When (CH$_3$)$_3$CNH$_2$* → CH$_3$C(CH$_2$)(CH$_3$)NH$_2$* + H* on Ru(0001) precovered with 7.9 NH/nm² (1.02 nm² cell) is calculated with harmonic transition-state theory on optB88-vdW//rev-vdW-DF2 (remark: the same calculation in rev-vdW-DF2 missed its lab check on clean surfaces' barriers; any barrier to entering the layer is left out; may be too fast, as any rise to the separated fragments isn't counted), the log10 of the reaction probability per collision from the gas (300 °C, if the layer doesn't block it) is -5.5.
We ran harmonic transition-state theory on RPBE//rev-vdW-DF2 on the elementary step BH$_3$* ⟶ BH$_2$* + H* on a Rh(211) surface precovered with hexafluoroacetylacetonate at 1.7 nm⁻² (1.78 nm² cell, hfac: hexafluoroacetylacetonate) (remark: the layer has a lower arrangement that the search missed; the search may have missed a lower arrangement of the layer; any barrier to entering the layer is left out) and found that its log10 of the reaction probability per collision from the gas (300 °C, if the layer doesn't block it) is 0.0.
When the reaction N2O* → NO* + N* on Mo(110) precovered with 10.7 CO per nm² (1.12 nm² cell) is calculated with harmonic transition-state theory on rev-vdW-DF2 (remark: this method missed its lab check on clean surfaces' barriers; the barrier may be too high, as the path starts above the reactants' lowest state; any barrier to entering the layer is left out), the log10 of the reaction probability per collision from the gas (300 °C, if the layer doesn't block it) is 0.0.
We ran harmonic transition-state theory on optB88-vdW//rev-vdW-DF2 on the reaction Cu(iPr-amd)* → Cu* + iPr-amd* on Al-terminated θ-CuAl2(001) precovered with 2.7 CH3CH(CH2)CH3 per nm² (1.83 nm² cell, iPr-amd: N,N'-diisopropylacetamidinate) (remark: the same calculation in rev-vdW-DF2 missed its lab check on clean surfaces' barriers; the surface itself rearranges; counts from the reactant's rearranged layer; the search may have missed a lower arrangement of the layer; may be too fast, as any rise to the separated fragments isn't counted) and found that its log10 of the reaction probability per collision from the gas (300 °C, if the layer doesn't block it) is 0.0.
We ran harmonic transition-state theory on rev-vdW-DF2 on the reaction Ir(EtCp)(cod)* → Ir(cod)* + (EtCp)* on Ir(111) precovered with 5.6 CO per nm² (1.61 nm² cell, cod: 1,5-cyclooctadiene) (remark: this method missed its lab check on clean surfaces' barriers; the barrier may be too high, as the path starts above the reactants' lowest state; any barrier to entering the layer is left out; DFT didn't follow the whole path; may be too fast, as any rise to the separated fragments isn't counted) and found that its log10 of the reaction probability per collision from the gas (300 °C, if the layer doesn't block it) is -4.6.
We ran harmonic transition-state theory on optB88-vdW//rev-vdW-DF2 on the reaction Co(CH2CHCH2)(CO)3* → Co(CO)3* + CH2CHCH2* on Co/Si-terminated CoSi(100) precovered with 15.4 H per nm² (1.56 nm² cell) (remark: the same calculation in rev-vdW-DF2 missed its lab check on clean surfaces' barriers; DFT didn't follow the whole path; may be too fast, as any rise to the separated fragments isn't counted) and found that its log10 of the reaction probability per collision from the gas (300 °C, if the layer doesn't block it) is -5.8.
When the reaction Ru(EtCp)2* → Ru(EtCp)* + (EtCp)* on Al-terminated RuAl(100) precovered with 13.6 H per nm² (1.61 nm² cell) is calculated with harmonic transition-state theory on optB88-vdW//rev-vdW-DF2 (remark: the same calculation in rev-vdW-DF2 missed its lab check on clean surfaces' barriers; any barrier to entering the layer is left out; DFT didn't follow the whole path; may be too fast, as any rise to the separated fragments isn't counted), the log10 of the reaction probability per collision from the gas (300 °C, if the layer doesn't block it) is -0.9.
When the reaction Si2H6* → SiH3SiH2* + H* on Si-terminated C54-TiSi2(111) precovered with 5.9 I per nm² (1.36 nm² cell) is calculated with harmonic transition-state theory on r²SCAN+rVV10//rev-vdW-DF2 (remark: the same calculation in rev-vdW-DF2 missed its lab check on clean surfaces' barriers; the layer has a lower arrangement that the search missed; the surface itself rearranges; the layer rearranges into a higher form than its reference, and a lower one may exist; any barrier to entering the layer is left out), the log10 of the reaction probability per collision from the gas (300 °C, if the layer doesn't block it) is -6.2.